Calculated properties

Compound & Method & Remark & Result \\
\hline
tetragonal CuInSe$_2$(101) covered by cubic CdS(110), fit 2 & r2SCAN+rVV10 & - & W$_{sep}$ 0.502 J/m²; shortest nearest-neighbor distance across the interface 2.18 Å; interface dipole 0.0812 eV \\
P4/nmm Ta2Se(001) on P4/mmm TiAl(101) & r2SCAN+rVV10 & - & W$_{sep}$ 1.15 J/m²; shortest nearest-neighbor distance across the interface 2.55 Å; contact potential difference Φ(Ta$_2$Se) − Φ(TiAl) -0.615 eV \\
monoclinic Ga$_2$Se$_3$(010) covered by cubic Ho$_2$O$_3$(110) & r2SCAN+rVV10 & - & W$_{sep}$ 1.39 J/m²; shortest nearest-neighbor distance across the interface 1.85 Å; interface dipole -2.37 eV \\
cubic AgCl(110) covered by cubic BP(110) & r2SCAN+rVV10 & - & W$_{sep}$ 1.17 J/m²; shortest nearest-neighbor distance across the interface 1.91 Å; interface dipole 0.930 eV \\
orthorhombic SrZnO$_2$(001) covered by hexagonal RhTe(10-11) & r2SCAN+rVV10 & this method failed a lab check: work of separation & W$_{sep}$ 1.04 J/m² \\
Mo$_2$N(100) with a CuZn(110) overlayer & r2SCAN+rVV10 & - & W$_{sep}$ 2.78 J/m²; interface spacing 2.28 Å \\
rhombohedral Ni$_3$C(10-14) covered by orthorhombic Pd$_3$S(001) & r2SCAN+rVV10 & - & W$_{sep}$ 3.55 J/m²; shortest nearest-neighbor distance across the interface 2.00 Å; contact potential difference Φ(Pd$_3$S) − Φ(Ni$_3$C) 0.0808 eV \\
6H SiC(0001)B covered by hexagonal GaS(0001) & r2SCAN+rVV10 & - & W$_{sep}$ 0.509 J/m²; shortest nearest-neighbor distance across the interface 2.36 Å; interface dipole -0.765 eV \\
TaN-terminated Ta$_2$N(10−11) with a Cu(111) overlayer & r2SCAN+rVV10 & - & W$_{sep}$ 2.57 J/m²; adhesion work (no more than twice the surface energy of the metal) 2.57 J/m²; Young contact angle θ$_Y$ 67.4 degrees; interface spacing 1.98 Å \\
P3121 Te(10-10) on Pnma GeSe(100) & r2SCAN+rVV10 & - & W$_{sep}$ 0.318 J/m²; shortest nearest-neighbor distance across the interface 3.42 Å; interface dipole 0.0202 eV \\
orthorhombic BaTiO$_3$(100) covered by cubic Ir(110) & r2SCAN+rVV10 & this method failed a lab check: work of separation & W$_{sep}$ 2.26 J/m² \\
LaScO$_3$(100) with a Ca(111) overlayer & r2SCAN+rVV10 & this method failed a lab check: a work of adhesion's change between two substrates & W$_{sep}$ 1.25 J/m²; adhesion work (no more than twice the surface energy of the metal) 1.12 J/m²; Young contact angle θ$_Y$ 0 degrees \\
Pm-3m FeRh(110) on Pm-3m HoRh(110) & r2SCAN+rVV10 & - & W$_{sep}$ 3.40 J/m²; shortest nearest-neighbor distance across the interface 2.58 Å; contact potential difference Φ(FeRh) − Φ(HoRh) 1.22 eV \\
Pnma TcP3(100) on P4/nmm SnO(001) & r2SCAN+rVV10 & - & W$_{sep}$ 1.01 J/m²; shortest nearest-neighbor distance across the interface 2.52 Å; interface dipole 0.948 eV \\
cubic YRh$_2$(100) covered by orthorhombic NiGe(001) & r2SCAN+rVV10 & - & W$_{sep}$ 3.58 J/m²; shortest nearest-neighbor distance across the interface 2.43 Å; contact potential difference Φ(NiGe) − Φ(YRh$_2$) 0.737 eV \\
cubic AlSb(110) covered by cubic CsPbBr$_3$(100) & r2SCAN+rVV10 & - & W$_{sep}$ 0.614 J/m²; shortest nearest-neighbor distance across the interface 2.43 Å; interface dipole -0.835 eV \\